(101̄0)-oriented Hf₂CuZn₆ surface (space group P3̄m1), thickness t = 9.2 Å by DFT-r2SCAN -> γ_surf 1.51 J m-2